crystal	system	theory	remark	total spin-up minus spin-down population of the La atoms [electrons]	total spin-up minus spin-down population of the O atoms [electrons]	total spin-up minus spin-down population of the Zn atoms [electrons]
A-lanthanum oxide	lanthanum-site zinc, charge q = +1, electron spin 1, symmetry ≈ Cs	HSE06	a lower, rearranged state exists	-0.02	2.02	-0.01